non-crystalline InGaZnO4, O atom (bonded to 2 In and 1 Ga; 2.61 Å from the defect) at interstitial H (charge -1; as H on metal; nearest metals Zn at 1.6 Å, In at 2.1 Å, Zn at 2.8 Å, In at 3.0 Å and Ga at 3.3 Å); r2SCAN meta-GGA (remark: not checked against measurements; a learned potential made the glass; usually not the lowest form at this charge; without the cell's charged background, about 0.2 eV higher per unit of positive charge; with the core hole its sign may differ); initial-state O 1s binding-energy shift (relative to its element's mean in the defect-free film) -0.50 eV; initial-state O 1s binding-energy shift (relative to the same atom without the defect) -0.15 eV
amorphous In-Ga-Zn-O (In:Ga:Zn = 1:3:6), O atom (bonded to 3 Zn; 3.06 Å from the defect) at an O vacancy holding one H (charge +1; as H on metal; the missing O was bonded to 1 Ga and 3 Zn; nearest metals Zn at 1.7 Å, Zn at 1.9 Å, Zn at 2.2 Å, Ga at 2.9 Å and Zn at 2.9 Å); r2SCAN meta-GGA (remark: not checked against measurements; a learned potential made the glass; without the cell's charged background, about 0.2 eV higher per unit of positive charge; with the core hole its sign may differ); initial-state O 1s binding-energy shift (relative to its element's mean in the defect-free film) -0.50 eV; initial-state O 1s binding-energy shift (relative to the same atom without the defect) -0.01 eV
amorphous In-Ga-Zn-O (In:Ga:Zn = 2:1:3), O atom (bonded to 2 In and 2 Zn; 3.81 Å from the defect) at interstitial H (charge +1; as a hydroxyl; nearest metals Zn at 2.3 Å, Zn at 2.3 Å, Zn at 2.7 Å, Zn at 2.7 Å and Ga at 2.8 Å); r2SCAN meta-GGA (remark: not checked against measurements; a learned potential made the glass; without the cell's charged background, about 0.2 eV higher per unit of positive charge; with the core hole its sign may differ); initial-state O 1s binding-energy shift (relative to its element's mean in the defect-free film) 0.54 eV; initial-state O 1s binding-energy shift (relative to the same atom without the defect) 0.32 eV
amorphous indium gallium oxide with an atomic In:Ga ratio of 1:1, O atom (bonded to 2 In and 1 Ga; 3.55 Å from the defect) at an O vacancy (charge +2; the missing O was bonded to 1 In and 2 Ga; nearest metals Ga at 1.9 Å, In at 2.5 Å, Ga at 2.7 Å, In at 3.4 Å and Ga at 3.5 Å); r2SCAN meta-GGA (remark: not checked against measurements; a learned potential made the glass; includes a lasting rearrangement of the glass; without the cell's charged background, about 0.2 eV higher per unit of positive charge; with the core hole its sign may differ); initial-state O 1s binding-energy shift (relative to its element's mean in the defect-free film) -0.02 eV; initial-state O 1s binding-energy shift (relative to the same atom without the defect) -0.06 eV